According to DFT-r2SCAN, Pd(Au) in Y5Ru2Au (Fmmm) (sublattice concentration 1/4) has an average DOS within approximately ±0.4 eV of the Fermi level of 0.756 states/eV per atom.
According to mTASK, Vac(Nb)^{0} in YNbAsO (P4/nmm) (supercell size: 32 atoms) has an average DOS within approximately ±0.4 eV of the Fermi level of 0.253 states/eV per atom.
According to LAK, Y(Sr) in SrMg6Ag2 (P4/mmm) (sublattice concentration 1/4) has an average DOS within approximately ±0.4 eV of the Fermi level of 0.407 states/eV per atom.
According to DFT-PBEsol, Co(Fe) in V5MoFe2 (I4/mmm) (dopant: Co, 12.5%) has an average DOS within approximately ±0.4 eV of the Fermi level of 0.852 states/eV per atom, a spin polarization near the Fermi level of 2.90 %, a total spin magnetic moment of the cell of 0.623 μ_B and a maximum atom-resolved spin moment of 0.430 μ_B.
According to OFR2, Ge(i)^{0} in Ge5Si2C9 (Pm) (supercell size: 32 atoms) has an average DOS within approximately ±0.4 eV of the Fermi level of 0.129 states/eV per atom.
According to DFT-r2SCAN, Ca substituting for Sr in BaSr2Pd (Cmcm) (1 in 12) has an average DOS within approximately ±0.4 eV of the Fermi level of 0.771 states/eV per atom.
At the DFT-PBEsol level, Vac(Au)^{0} (11-fold site) in Au7Cu2 (P-62m) (supercell size: 27 atoms) (remark: doubtful) shows an average DOS within approximately ±0.4 eV of the Fermi level of 0.332 states/eV per atom.
According to r²SCAN+D3(BJ)-ATM+SOC, Rh substituting for Ir in YIrAsO (P4/nmm) (1 in 8) has an average DOS within approximately ±0.4 eV of the Fermi level of 0.298 states/eV per atom.
According to HISS, a neutral Al-on-Sc antisite in Sc2Ga2Al (P4/mbm) (30-atom cell) has an average DOS within approximately ±0.4 eV of the Fermi level of 0.348 states/eV per atom.
According to r²SCAN+rVV10, Ru(Fe) (next to 6 Fe and 6 Ni) in Fe2PtNi5 (R3m) (dopant: Ru, 12.5%) has an average DOS within approximately ±0.4 eV of the Fermi level of 0.961 states/eV per atom, a spin polarization near the Fermi level of -67.10 %, a total spin magnetic moment of the cell of 37.24 μ_B and a maximum atom-resolved spin moment of 3.063 μ_B.
According to DFT-r2SCAN, InGa4P2N2Sb (Cm) (remark: doubtful) has an average DOS within approximately ±0.4 eV of the Fermi level of 0.092 states/eV per atom.
At the rev-vdW-DF2 level, As(i)^{0} in CuGeAsTe (R3m) (supercell size: 28 atoms) shows an average DOS within approximately ±0.4 eV of the Fermi level of 0.385 states/eV per atom.
At the HSE03 level, Ga(Sn) (next to 6 S) in WSnS3Se (Pmm2) (dopant: Ga, 12.5%) shows an average DOS within approximately ±0.4 eV of the Fermi level of 0.307 states/eV per atom.
According to MS0, Nb2AlC MAX phase (P63/mmc) has an average DOS within approximately ±0.4 eV of the Fermi level of 0.355 states/eV per atom.
At the optPBE-vdW level, a neutral N interstitial in Cr3NbTi2N6 (P3m1) (48-atom cell) shows an average DOS within approximately ±0.4 eV of the Fermi level of 0.444 states/eV per atom, a spin polarization near the Fermi level of 16.47 %, a total spin magnetic moment of the cell of 29.06 μ_B and a maximum atom-resolved spin moment of 2.465 μ_B.
According to r²SCAN+rVV10, N(i)^{0} in monoclinic V6C5 (C2/m) (supercell size: 33 atoms) has an average DOS within approximately ±0.4 eV of the Fermi level of 0.503 states/eV per atom.
At the DFT-HSE06 level, Cd(Ag) in AgCu4Al3 (Pmma) (sublattice concentration 1/4) shows an average DOS within approximately ±0.4 eV of the Fermi level of 0.199 states/eV per atom.
At the DFT-PBEsol level, Y6BS5 (C2/m) shows an average DOS within approximately ±0.4 eV of the Fermi level of 0.332 states/eV per atom, a modulus of rigidity (Hill average) of 61.93 GPa, a Young's modulus (Voigt–Reuss–Hill average) of 153.0 GPa, a Voigt-Reuss-Hill Poisson ratio ν_VRH of 0.235, an aggregate compressional wave velocity VP of 6.094 km s⁻¹ and an isotropic aggregate VS of 3.585 km s⁻¹.
At the EV93 level, Au(Ag) (10-fold site) in CaAg6Ga4 (P-6m2) (sublattice concentration 1/18) shows an average DOS within approximately ±0.4 eV of the Fermi level of 0.360 states/eV per atom.
At the DFT-r2SCAN level, Ta7NbC8 (R-3m) shows an average DOS within approximately ±0.4 eV of the Fermi level of 0.304 states/eV per atom.
At the r²SCAN+D3(BJ) level, ordered VCl1.5Br1.5 (P-62m) shows an average DOS within approximately ±0.4 eV of the Fermi level of 0.502 states/eV per atom, a spin polarization near the Fermi level of 99.98 % and a maximum atom-resolved spin moment of 1.940 μ_B.
According to optB88-vdW, Mg(Cu)^{0} in Mg4AuCu (I422) (supercell size: 48 atoms) has an average DOS within approximately ±0.4 eV of the Fermi level of 0.350 states/eV per atom.
At the DFT-HSE06 level, Co3Cu4Al7 (P4/mmm) shows an average DOS within approximately ±0.4 eV of the Fermi level of 0.177 states/eV per atom, a spin polarization near the Fermi level of 2.42 % and a maximum atom-resolved spin moment of 1.151 μ_B.
At the r²SCAN+rVV10 level, Ti6CoS2 (P31m) shows an average DOS within approximately ±0.4 eV of the Fermi level of 0.671 states/eV per atom.
According to DFT-HSE06, Al(Si) in ErCo2Si2 (I4/mmm) (dopant: Al, 25%) has an average DOS within approximately ±0.4 eV of the Fermi level of 0.257 states/eV per atom, a spin polarization near the Fermi level of -0.73 %, a total spin magnetic moment of the cell of 6.038 μ_B and a maximum atom-resolved spin moment of 3.029 μ_B.
According to DFT-HSE06, Ag(Cu) in Cu2SnTe3 (Cm) (sublattice concentration 1/10) has an average DOS within approximately ±0.4 eV of the Fermi level of 0.063 states/eV per atom.
According to DFT-r2SCAN, La3NiSn (P63/mmc) has an average DOS within approximately ±0.4 eV of the Fermi level of 1.011 states/eV per atom.
According to DFT-PBEsol, Vac(Al)^{0} (next to 8 Al and 5 Cu) in AgCu2Al5 (Cm) (supercell size: 24 atoms) has an average DOS within approximately ±0.4 eV of the Fermi level of 0.341 states/eV per atom.
At the DFT-r2SCAN level, La(i)^{0} in LaY3As4 (Cmmm) (supercell size: 32 atoms) shows an average DOS within approximately ±0.4 eV of the Fermi level of 0.229 states/eV per atom.
According to TM, Vac(Mg)^{0} (7-fold site) in Mg8Pd2Sn3 (Cmmm) (supercell size: 26 atoms) has an average DOS within approximately ±0.4 eV of the Fermi level of 0.352 states/eV per atom.
At the GAM level, Au(Pt) in BaMgPt2Zn (I-4m2) (sublattice concentration 1/10) shows an average DOS within approximately ±0.4 eV of the Fermi level of 0.369 states/eV per atom.
At the DFT-HSE06 level, Mg(Li) in LiNi2P2 (I4/mmm) (sublattice concentration 1/5) shows an average DOS within approximately ±0.4 eV of the Fermi level of 0.359 states/eV per atom.